Computed values

| crystal | system | theory | remark | smallest-magnitude principal value of the ⁶⁹Ga hyperfine tensor [MHz] | gallium-69 hyperfine parameter along the principal axis of second-strongest coupling [MHz] | principal value of A(⁶⁹Ga) with the greatest magnitude [MHz] |
|---|---|---|---|---|---|---|
| GaN | P-Cd pair (P(N)–Cd(Ga)), charge 0, spin 1/2, about Cs symmetry, nucleus: Ga with 3 N at 1.92 to 1.93 Å and 1 P at 2.23 Å, 2.23 Å from the atom with the most spin | HSE06 | the isotropic part lacks core polarization | -46.0 | -51.4 | -52.4 |